First-principles data

α-cristobalite SiO2 (101) with a trimethylsiloxy grafting density of 2.4 nm⁻² and a surface OH density of 2.4 nm⁻², B atom (bonded to 3 Cl, and to O of the surface) of intact adsorbed BCl3, 0.61 nm⁻² coverage / PBEsol ΔSCF on r²SCAN+rVV10 geometries (remark: its lab check passed, but had no case like this; one of several forms of this termination; at best metastable, as a reacted form is lower) / core-level B 1s binding energy (from the vacuum level of the adsorbate-free surface, calibrated to one measured line) 198.32 eV
clean α-Al2O3(0001) surface, B atom (bonded to 3 Cl, and to O of the surface) of intact adsorbed BCl3, 0.73 nm⁻² coverage / PBEsol ΔSCF on r²SCAN+rVV10 geometries (remark: its lab check passed, but had no case like this; at best metastable, as a reacted form is lower; a bond of the surface opens) / core-level B 1s binding energy (from the vacuum level of the adsorbate-free surface, calibrated to one measured line) 199.17 eV
clean Ru(0001), B atom (bonded to 3 H, and to 3 Ru of the surface) of intact adsorbed BH3, 0.99 nm⁻² coverage / PBEsol ΔSCF on r²SCAN+rVV10 geometries (remark: its lab check passed, but had no case like this) / core-level B 1s binding energy (from the Fermi level, calibrated to one measured line) 189.02 eV
clean Si-Co-Si trilayer-terminated CoSi2(111), B atom (bonded to 3 Cl, and to Co of the surface) of intact adsorbed BCl3, 0.91 nm⁻² coverage / PBEsol ΔSCF on r²SCAN+rVV10 geometries (remark: its lab check passed, but had no case like this; at best metastable, as a reacted form is lower) / core-level B 1s binding energy (from the Fermi level, calibrated to one measured line) 192.07 eV
HfO2(-111) (monoclinic, hydroxylated, 2.3 terminal OH nm⁻² + 2.3 bridging OH nm⁻²), B atom (in B2H6; bonded to 3 H, and to O of the surface) of reacted B2H6 (rearranged), 0.76 nm⁻² coverage / r²SCAN ΔSCF on r²SCAN+rVV10 geometries (remark: its lab check passed, but had no case like this; other products may be lower) / core-level B 1s binding energy (from the vacuum level of the adsorbate-free surface, calibrated to one measured line) 195.62 eV
Ir(111), with a quarter layer of O in fcc hollows (2×2), B atom (bonded to 3 H, and to 3 Ir of the surface) of intact adsorbed BH3, coverage 0.98 per nm² / PBEsol ΔSCF on r²SCAN+rVV10 geometries (remark: its lab check passed, but had no case like this; at best metastable, as a reacted form is lower) / core-level B 1s binding energy (from the Fermi level, calibrated to one measured line) 189.34 eV